r²SCAN predicts that Hf2Zr2O in C2/m has a formation energy of -1.19 eV/atom.